ordered In₀.₅Ga₀.₅Se, nanosheet by DFT (PBEsol) (remark: doubtful) → ionisation energy 5.87 eV